Simulation summary

CuMoRh2 [Pmmn] | r²SCAN | permittivity at 633 nm (ε1): 6.9 | permittivity at 633 nm (ε2): 40
C2Fe2Sc [Fddd] | r²SCAN | permittivity at 633 nm (ε1): 3.4 | permittivity at 633 nm (ε2): 18
Mg3AgGa [C2/m] | r²SCAN | permittivity at 633 nm (ε1): -28 | permittivity at 633 nm (ε2): 25
CaIn4SnSe8 [R3m] | r2SCAN+rVV10 | permittivity at 633 nm (ε1): 8.9 | permittivity at 633 nm (ε2): 2.6
Al2CeMn [Cmcm] | r²SCAN | permittivity at 633 nm (ε1): 5.7 | permittivity at 633 nm (ε2): 22
Sc2MgRh [P4/mmm] | r²SCAN | permittivity at 633 nm (ε1): -4.2 | permittivity at 633 nm (ε2): 15
NaCl-type americium monosulfide | r²SCAN | permittivity at 633 nm (ε1): 1.7 | permittivity at 633 nm (ε2): 7.0
Y5Ni2Bi [I4/mcm] | r²SCAN | permittivity at 633 nm (ε1): -2.2 | permittivity at 633 nm (ε2): 16
MnV5W4 [P4/mmm] | r²SCAN | permittivity at 633 nm (ε1): 0.16 | permittivity at 633 nm (ε2): 25
Fe2IrMn [P4/mmm] | r²SCAN | permittivity at 633 nm (ε1): 5.3 | permittivity at 633 nm (ε2): 51
Hg4Ra [I4/mmm] | r²SCAN | permittivity at 633 nm (ε1): -9.3 | permittivity at 633 nm (ε2): 20
dimolybdenum phosphide (Mo2P) [P2_1/m] | r²SCAN | permittivity at 633 nm (ε1): 9.4 | permittivity at 633 nm (ε2): 34